First-principles data

Compound	System	Method	Remark	Core-level O 1s binding-energy shift (relative to its element's mean in the defect-free film) [eV]
glassy InGaZnO4	O atom (neighbours Ga at 1.89 Å (which has 4 O), In at 2.05 Å (5 O), In at 2.22 Å (5 O); 1.94 Å from the defect) at an O vacancy holding one H (charge -1; as H on metal; the missing O was bonded to 2 In and 1 Ga; nearest metals Ga at 2.1 Å, Ga at 2.3 Å, In at 2.6 Å, In at 2.8 Å and In at 3.5 Å)	HSE06 ΔSCF on r2SCAN geometries	not checked against measurements; a learned potential made the glass; it may ionize in a larger cell; metals trap two of the electrons, and in HSE06 such forms are almost never as stable as charge +1; without the cell's charged background, about 0.2 eV higher per unit of positive charge	-0.06